{"formula": "trigonal BeHfN2", "sg": "P3m1, No. 156", "xc": "DD-r²SCANH with spin-orbit coupling", "smallest vertical gap relative to the band gap E_g, both from DD-r2SCANH [eV]": 0.78}